Computed values

formula	symmetry	method	result
CrPSe3	Pnma	r2SCAN+rVV10	mean Bader charge (Cr) 1.24 e; mean Bader charge (P) 0.40 e; mean Bader charge (Se) -0.55 e
HfTiMo	Amm2	DFT (r2SCAN)	mean Bader charge (Hf) 0.97 e; mean Bader charge (Ti) 0.42 e; mean Bader charge (Mo) -1.39 e
LiNH2SO3	Pca21	DFT (r2SCAN)	mean Bader charge (Li) 0.91 e; mean Bader charge (N) -1.40 e; mean Bader charge (H) 0.47 e; mean Bader charge (S) 3.93 e; mean Bader charge (O) -1.46 e
ZrNbCu2Ge4	P4mm	DFT (r2SCAN)	mean Bader charge (Zr) 1.50 e; mean Bader charge (Nb) 1.09 e; mean Bader charge (Cu) -0.12 e; mean Bader charge (Ge) -0.59 e
TcI3Cl	C2/m	r2SCAN+rVV10	mean Bader charge (Tc) 1.10 e; mean Bader charge (I) -0.19 e; mean Bader charge (Cl) -0.53 e
C8H16CuF6N4O4V	P2/c	r2SCAN+rVV10	mean Bader charge (F) -0.70 e
TaW2	P-3m1	DFT (r2SCAN)	mean Bader charge (Ta) 0.64 e; mean Bader charge (W) -0.32 e
Mn2(PO4)(P2O7)	P-1	r2SCAN+U	mean Bader charge (Mn) 2.05 e; mean Bader charge (P) 3.89 e; mean Bader charge (O) -1.43 e